Computed values

* Zn2BaCl6 [#162]: r2SCAN+U, scaled to measurement r²SCAN+U emission energy E_em of Mn²⁺ 1.90 eV
* Ti2MgLi2N4 [#166]: DFT-r2SCAN ΔH_f -1.4 eV per atom
* 1% compressively strained H–Ge4–H film with a sheet electron concentration of 1.5 × 10¹³ cm⁻²: VASP (PBE, rigid bands) Stark shift of the band gap -44 meV, V_g 2.28 V, capacitive effective thickness 1.74 nm
* TlF [Pbcm]: vdW-DF-cx E_exf per unit area 17.7 meV/Å^2
* Ba4Pd11Cd2 [C2/m], (001) surface: DFT-r2SCAN work function Φ 1.6 eV
* Pb5O4I2 [#12], (10-1)-oriented surface: r2SCAN+rVV10 surface energy σ 0.3 J m-2
* NbK3S4 [#62]: r2SCAN+rVV10 magnetic moment per atom 0.0 μ_B/atom
* Zr2SrTeS3 [#139], (001)-oriented surface: r2SCAN+rVV10 surface energy σ 0.3 J m-2
* ScS2 [#71]: DFT-PBE ΔH_f -1.5 eV per atom
* fourfold O beside Sn and La in Y2O3 at Δμ(O) = −2 eV: VASP (PBEsol, Makov-Payne) first-electron thermal trap depth below the CBM 1.00 eV, ionic relaxation energy for the first excess electron 1.15 eV, effective correlation energy U -0.503 eV
* scandium aluminate perovskite, gap: HSE06: the Bethe-Salpeter equation (on r2SCAN's bands) E_b^BSE (lowest singlet exciton) 0.888 eV, splitting between the lowest singlet and the lowest bright exciton 120 meV, E(first non-dark singlet) − E(S_1) 120 meV, total oscillator strength of the lowest bright exciton 0.41 per nm³, oscillator strength of the first bright exciton along its strongest polarization direction 1.2 per nm³, ΔE_ST 70.9 meV
* Al3Ho [#221], H_i: DFT-r2SCAN (remark: 4f moments left out) binding energy E_b of one inserted H atom -0.55 eV, excess volume of the cell with one added H atom over the pristine cell 4.2 Å³, change in total magnetic moment of the cell on adding one H atom 0.00 Bohr magnetons
* Ru: the Ru(0001) surface with 1 F and 2 H added, structure a8d9c0: our DFT code (PBEsol) total energy change from the initial state -3.03 eV
* Ce4H7N7 [#8]: DFT-r2SCAN crystal density 5.53 g/cc, decomposition energy ΔE_d (compound minus competing phases) 29 meV/atom, cohesion energy 4.59 eV per atom
* Ge, doped with 10^19.92 cm⁻³ Ga, grown at 700 °C: VASP (PBEsol with hybrid band edges) common logarithm of the number of holes per cubic centimeter 19.92, common logarithm of the compensating charge per cubic centimetre 12.08, log₁₀ of the solute saturation concentration in cm⁻³ 20.49, chemical-potential supersaturation -0.336 eV
* Cu8V2Sb2H [#123]: DFT-r2SCAN ΔH_f 0.0 eV per atom
* Al3IrCa4Si2 [#38]: DFT-r2SCAN ΔH_f -0.5 eV per atom
* Cs2Cd2O3 [C2/m]: DFT-HSE06 calculated direct band gap 2.35 eV
* Al3BO6 [#4]: DFT-HSE06 calculated direct band gap 7.77 eV
* WSe2–5% WS2 solid solution with 10^20.61 cm⁻³ Ta doping, grown at 1100 °C (anion share 0.8): VASP (PBEsol with hybrid band edges) (remark: an upper limit) common logarithm of the compensating charge per cubic centimetre 12
* 10^18 cm⁻³ Zn-doped GaAs from growth at 520 °C and anion share 0.5: HSE (33% exact exchange) defect energies in mass action (remark: in holes, at the solubility limit) log10 doping limit (cm⁻³) 19.26
* Cu5CaSb [#129]: the learned potential PET-MAD, at its own relaxed structure and not DFT's mean atomic volume of the MLFF-optimized structure 16.26 Å^3/atom, E_f (MLIP energies, MLIP-relaxed geometries) -0.235 eV per atom, energy relative to competing phases from a machine-learning potential at its own optimized geometries 104 meV/atom
* Cs2Li3F5 [P321]: DFT-r2SCAN magnetic moment per atom 0.0 μ_B/atom
* CN|Si5|CH3 at −1% strain with 22×10¹² electrons per cm²: DFT-r2SCAN Stark shift of the band gap -69 meV
* PtSi53 [#160]: DFT-r2SCAN ΔH_f 0.0 eV per atom
* CdNa2S2 [#164]: DFT-HSE06 calculated band gap E_g 2.5 eV
* Ir3ScC [#221]: DFT-r2SCAN calculated band gap E_g 0.0 eV
* Cs8Sb2O9 [#2]: DFT-PBE magnetic moment per atom 0.0 μ_B/atom
* NiZr2S4 [P-3m1]: DFT-r2SCAN ΔH_f -1.6 eV per atom
* LaPt [Pm-3m]: DFT-r2SCAN magnetic moment per atom 0.0 μ_B/atom
* HfZnPN [R-3m]: DFT-r2SCAN magnetic moment per atom 0.0 μ_B/atom
* Th2N3H [#156]: r2SCAN+rVV10 magnetic moment per atom 0.0 μ_B/atom